| Formula | System | Theory | Remark | Nb 3d core-level shift with respect to Nb_Zr in the +1 charge state [eV] |
|---|---|---|---|---|
| m-zirconia | vacancy–Nb defect pair (V_{O}–Nb_{Zr}), charge +1, on the O site with 3 Zr at 2.05 to 2.16 Å, atom: Nb with 6 O at 1.90 to 2.31 Å, part of the defect | PBEsol ΔSCF on r2SCAN geometries | such values missed their lab check, which had only other elements | -1.39 |